Task: estimate the r²SCAN result for the (010) surface of CuZnF4 (C2/c) (ending in 4 F over Zn).
Answer: vertical relaxation of surface fluorine (negative towards the centre of the slab) -0.03 Å

Q: What does r²SCAN give for Cu2Rh (10-10) (P-3m1, No. 164) (half a plane of Rh termination above Cu)?
A: The vertical relaxation of surface rhodium (negative towards the centre of the slab) is -0.14 Å.

Q: What does r²SCAN give for the (101) surface of Y2FeGa8 (P4/mmm) (ending in half a plane of Ga over Ga and Y)?
A: The vertical relaxation of surface gallium (negative towards the centre of the slab) is -0.17 Å.

Q: What does r²SCAN give for CuS2Sm (102) (P21/c, No. 14) (Cu termination above Sm)?
A: The vertical relaxation of surface copper (negative towards the centre of the slab) is -0.90 Å.

Task: estimate the r²SCAN result for BaMo6S8 (11-20) (R-3, No. 148) (S termination above MoS).
Answer: vertical relaxation of surface sulfur (negative towards the centre of the slab) 0.03 Å

Q: What does r²SCAN give for BaHfO9Si3 (11-20) (P-6c2, No. 188) (half a plane of Si2O4 termination above O)?
A: The vertical relaxation of surface silicon (negative towards the centre of the slab) is -0.67 Å and the vertical relaxation of surface oxygen (negative towards the centre of the slab) is -0.09 Å.

Q: What does r²SCAN+rVV10 give for NaPrTe2 (210) (Fd-3m, No. 227) (NaPrTe2 termination above NaPrTe2)?
A: The vertical relaxation of surface sodium (negative towards the centre of the slab) is -0.11 Å and the vertical relaxation of surface praseodymium (negative towards the centre of the slab) is -0.30 Å.

Q: What does r²SCAN+U give for CrMnO6Sn (100) (P42nm, No. 102) (2 O termination above O)?
A: The vertical relaxation of surface oxygen (negative towards the centre of the slab) is 0.09 Å.